Computed values

Formula, System, Functional, Local magnetic moment of the topmost Fe atoms [Bohr magnetons]
rhombohedral Fe2S3O12, "(10-14)-oriented surface, O-terminated, with Fe2O3 beneath", r2SCAN+U, 3.78